DFT results

| compound | space group | system | functional | remark | effective mass of electrons [m₀] |
|---|---|---|---|---|---|
| PbB2SnO6 | R-3 | - | PW91 | - | 0.51 |
| CdMnSe2 | Pm | +3% biaxial strain in the (100) plane, other dimensions held | DFT-PBEsol | - | 0.13 |
| SnGe3O8 | Immm | - | PBE+D3(BJ) | - | 0.20 |
| Ca3PCl3 | Pm-3m | fixed Ca3AsCl3 cell | PBE+D3 | - | 0.47 |
| In5YN6 | P31m | - | DFT-PBEsol | - | 0.09 |
| Mo3WSe3Te5 | P3m1 | - | rev-vdW-DF2 | doubtful | 0.47 |
| HfZnF6 | Fm-3m | - | DFT-PBE | - | 0.59 |
| Hf2Sr2O5Te | I422 | - | DFT-r2SCAN | - | 0.64 |